First-principles data

orthorhombic AuLi2Cl3 (Cmcm, orthorhombic); revPBE+D3; mean electron effective mass 0.69 m_e
Hf2ZrSe6, two-dimensional structure, biaxial in-plane strain ε = +1.5%; DFT (PBEsol); mean electron effective mass 0.35 m_e
trigonal GaAl2N3 (P3m1, trigonal), shear strain of +3% between the [11-20] and [1-100] directions; PBEsol+D3 (remark: doubtful); mean electron effective mass 0.37 m_e
rhombohedral NaLiTaVO6 (R3, rhombohedral), -2.4% biaxial strain parallel to (11-20); DFT (PBE); mean electron effective mass 1.27 m_e
K2LaAlTe4 (C2/m); DFT (PBE) (remark: doubtful: the gap is so narrow that the bands may be inverted); mean electron effective mass 0.13 m_e
trigonal GeSc4Te7 (P-3m1, trigonal); optB88-vdW; mean electron effective mass 0.75 m_e
tetragonal HfZrSi2O8 (I-4m2, tetragonal), -2.4% [100] uniaxial strain; GLLB-SC; mean electron effective mass 2.12 m_e
rock-salt silver(I) chloride (Fm-3m, cubic); GFN1-xTB (tight binding); mean electron effective mass 0.74 m_e; vs expt.: electron mass = 0.431 m_e (polaron mass, cyclotron resonance)
Lu2LaAlO6 (I4/m); PBE+rVV10L; mean electron effective mass 0.34 m_e
CsBiMo2O8 (P-3m1); SCAN; mean electron effective mass 1.46 m_e
rhombohedral Al6MoO12 (R-3, rhombohedral), shear strain of +1.12% between the [11-20] and [1-100] directions; DFT-LDA (remark: doubtful); mean electron effective mass 6.10 m_e
hexagonal WMoSe2Te2 (P-6m2, hexagonal); DFT-LDA; mean electron effective mass 0.42 m_e
monoclinic InScO3 (C2/m, monoclinic); DFT (PBEsol); mean electron effective mass 0.41 m_e
tetragonal Pb2ZnO3 (P4mm, tetragonal); rev-vdW-DF2; mean electron effective mass 0.60 m_e
trigonal ScGe2SbTe5 (P3m1, trigonal), +1.5% biaxial strain parallel to (0001); GLLB-SC; mean electron effective mass 0.27 m_e
cubic perovskite CaHfO3 (Pm-3m); r2SCAN meta-GGA; mean electron effective mass 0.52 m_e
monoclinic SnPtS4 (P2/m, monoclinic); DFT-LDA; mean electron effective mass 0.46 m_e
HfZrS4, two-dimensional structure, uniaxially strained in-plane by +2%, normal to a shortest lattice vector; optB88-vdW (remark: doubtful); mean electron effective mass 0.44 m_e
Mg4HfTiSe8 (P2221); PBEsol+U; mean electron effective mass 0.86 m_e
tetragonal ZnSn5O6 (P4mm, tetragonal); PBE+D3(BJ); mean electron effective mass 0.36 m_e
trigonal GeSi3O8 (P3, trigonal); r2SCAN meta-GGA; mean electron effective mass 0.61 m_e
orthorhombic LaTaN2O (Fmmm, orthorhombic), -1% [010] uniaxial strain; DFT (PBE); mean electron effective mass 0.37 m_e
NaI (Fm-3m); DFT (PBEsol); mean electron effective mass 0.26 m_e
rhombohedral Mg3Zn2S3Se2 (R3m, rhombohedral); DFT (PBEsol); mean electron effective mass 0.16 m_e